Simulation summary

Compound & Space group & Theory & Result \\
\hline
Li3Sc3MgCu4Ga4 & R3m & DFT-PBEsol & net magnetization 0.0 μ_B/atom \\
CrSi4O11 & #1 & r2SCAN+U+rVV10 & mean atomic volume 14 Å^3/atom \\
FeTa3N6 & #8 & DFT-r2SCAN & net magnetization 0.0 μ_B/atom \\
Zr4Sb3 & #220 & DFT-r2SCAN & mean atomic volume 23 Å^3/atom \\